Task: estimate the r2SCAN result for orthorhombic Fr$_4$AuBr$_3$ (space group Cmmm, No. 65).
Answer: frequency of the lowest Γ-point optical mode (negative values denote imaginary frequencies) 16.44 cm⁻¹